Calculated properties

the SiH2Cl2/CoSi(100) adsorption system (Co/Si-terminated, 4.3 PF3/nm² preadsorbed) (1.17 nm² cell) was studied in rev-vdW-DF2, where its shortest Si–Co bond length between adsorbate and surface equals 2.28 Å, its shortest H–Co bond length between adsorbate and surface equals 1.52 Å, its maximum Cl-Si bond length within the adsorbate equals 2.11 Å and its maximum Si-H bond length within the adsorbate equals 1.79 Å.